Within PBE, rock-salt CsF (+2% biaxial strain in the (001) plane) is found to have an energy relative to the unstrained cell of 2.195 meV/atom and a mean in-plane stress, positive in tension of 0.747 GPa.
An ultrathin sheet of GaTe was studied in HSE06, where its theoretical smallest direct gap equals 2.381 eV.